{"formula": "a Si dangling bond (backed by two N and one O) with Sb in place of the Si near the interface of Si2N2O on Si(001)", "case": "3.4 Å into the amorphous Si2N2O from interface 2", "xc": "HISS", "remark": "one site in one model; not checked against measurements", "passivation reaction energy (negative if exothermic) exchanging atoms with rhombohedral Sb and Si (Fermi level at mid-gap of Si) [eV]": 3.11}